Computed values

Li17Zr9N18 (P3m1) by r²SCAN -> formation energy -1.29 eV/atom